compound; symmetry; system; theory; result
fluorite-type PtSn2; Fm-3m; -; DFT-PBE; "density of states within about 0.2 eV of the Fermi level 0.363 states/eV per atom; mean Fermi velocity 8.860 10⁵ m/s; shear modulus (Hill average) 24.56 GPa; Young's modulus (Hill average) 67.62 GPa; elastic constant C11 132.3 GPa; elastic constant C12 70.62 GPa"
orthorhombic NbMoTiVSi4; Pmm2; biaxial ε_∥ = +2.4%, (010) plane; DFT-PBEsol; "density of states within about 0.2 eV of the Fermi level 0.609 states/eV per atom; energy relative to the unstrained cell 9.689 meV/atom; mean in-plane stress, positive in tension 4.125 GPa"
NiCo2SiGe; P3m1; +6.75% shear strain between [11-20] and [0001]; revTPSS; density of states within about 0.2 eV of the Fermi level 0.743 states/eV per atom
rhombohedral nickel tin lead sulfide (Ni3SnPbS2); R-3m; biaxial ε_∥ = +3%, (0001) plane; DFT-r2SCAN; "density of states within about 0.2 eV of the Fermi level 0.493 states/eV per atom; energy relative to the unstrained cell 9.510 meV/atom; mean in-plane stress, positive in tension 2.906 GPa"
trigonal Ni-In compound Ni2In3; P-3m1; biaxial ε_∥ = +1%, (11-20) plane; optB86b-vdW; density of states within about 0.2 eV of the Fermi level 0.331 states/eV per atom
orthorhombic hafnium zirconium silicide (HfZrSi2); Pmc21; -; DFT-PBEsol; density of states within about 0.2 eV of the Fermi level 0.251 states/eV per atom
monoclinic titanium platinum silicide (Ti3PtSi4); Pm; biaxial ε_∥ = -0.8%, (001) plane; DFT-PBEsol; "density of states within about 0.2 eV of the Fermi level 0.622 states/eV per atom; energy relative to the unstrained cell 1.210 meV/atom; mean in-plane stress, positive in tension -1.560 GPa"
rock-salt tantalum(IV) carbide; Fm-3m; -; PW91; "density of states within about 0.2 eV of the Fermi level 0.310 states/eV per atom; mean Fermi velocity 9.748 10⁵ m/s"